r2SCAN run on Al8Cu3IrRu4 (Amm2, #38) finished: density of states within about 0.4 eV of the Fermi level = 0.330 states/eV per atom
r2SCAN run on Al3AsGa2Sb4 (Cm, #8) finished: formation energy = -0.29 eV per atom